DFT results

[r²SCAN + T-matrix and Boltzmann transport] wurtzite GaN (space group P63mc), Zr on Ga's site, charge +1, no free-carrier scattering, 1e20 defects/cm³, averaged over directions (remark: this method missed its lab check on dopants that give free carriers; the defect's scattering is probably a little low): lattice thermal conductivity at 300 K (with only the defect's force-constant change) = 165 W/(m K)
[PBEsol (partly with r²SCAN force constants) + T-matrix and Boltzmann transport] zinc-blende GaP (space group F-43m), Al on Ga's site, neutral, 1e20 defects/cm³ (remark: the same calculation in r2SCAN missed its lab check): lattice thermal conductivity at 300 K (with only the defect's mass change) = 71.8 W/(m K), lattice thermal conductivity at 300 K (with only the defect's force-constant change) = 95.1 W/(m K)
[r²SCAN + T-matrix and Boltzmann transport] beta-SiC, C-site Sn, neutral charge state, defect density 1×10²⁰ cm⁻³ (remark: this method missed its lab check; may not be converged in the phonon mesh): lattice thermal conductivity at 300 K (with only the defect's mass change) = 195 W/(m K), lattice thermal conductivity at 300 K (with only the defect's force-constant change) = 302 W/(m K)
[r²SCAN + T-matrix and Boltzmann transport] beta-Si₃N₄, Si-site P, direction-averaged, q = +1, n_def = 1e20 cm⁻³, carrier-phonon scattering not included (remark: this method missed its lab check on dopants that give free carriers; the defect's scattering is probably a little low; this method makes the pure crystal's conductivity far too high): lattice thermal conductivity at 300 K (with only the defect's force-constant change) = 187 W/(m K)